beryllium zinc cadmium oxide Be$_{2}$ZnCdO$_{4}$ (space group Pm, no. 6) | LDA | excess enthalpy over a mechanical mixture of Pmn21 BeZnO$_{2}$ and Pmn21 BeCdO$_{2}$ 39.52 meV per atom